r2SCAN meta-GGA gives Hf substituting for Ta in TaW7 (Pm-3) (1 in 8) an energy of substitution of 0.81 eV.